First-principles data

With r2SCAN, we obtain for InAl3SbAs3 (space group P3m1) (+1.5% biaxial strain in the (10-10) plane) a cell volume per atom of 26.3 Å³/atom. With HSE06, we obtain for Y2CuAu (space group Fm-3m) a cell volume per atom of 22.3 Å³/atom. With PET-OMat-S (machine-learned potential), we obtain for NaLi2AgSr2S4 (space group Cm) a cell volume per atom of 22.4 Å³/atom. Calculations on rhombohedral Zn2GaAl3O8 (space group R-3m, no. 166) (-1.2% biaxial strain parallel to (0001)) with PBEsol yield a cell volume per atom of 9.5 Å³/atom. With LDA, we obtain for O1-NiO2 (space group P-3m1) (-0.8% uniaxial strain along [1-100]) (remark: doubtful: it relaxed to a cell whose proportions differ from the given one's by over 8%) a cell volume per atom of 9.2 Å³/atom. Calculations on hexagonal NaClF2 (space group P6_3/mmc, no. 194) with r2SCAN yield a cell volume per atom of 16.5 Å³/atom. With HSE06, we obtain for cubic TiMo2Mn (space group F-43m, no. 216) a cell volume per atom of 14.1 Å³/atom. With SevenNet-0+D3(BJ) (machine-learned potential), we obtain for monoclinic CuAuS4Cl2 (space group C2, no. 5) a cell volume per atom of 23.2 Å³/atom.